Computed values

OFR2 predicts that Ag substituting for Ti in TiCr2 (Fd-3m) (1 in 8) has an electronic DOS in a window of about ±0.4 eV centered on the Fermi energy of 0.862 states/eV per atom. DFT (PBEsol) predicts that Mo2WPt12 (I4/m) has a formation energy per atom of -0.29 eV/atom. HSE06 hybrid DFT gives a thin (100)-oriented layer of TlHF2 (about 9 Å thick (on the ordered crystal's own axes)) a computed energy band gap of 4.63 eV. HISS gives Al5S8 (F-43m) an electronic DOS in a window of about ±0.4 eV centered on the Fermi energy of 0.353 states/eV per atom.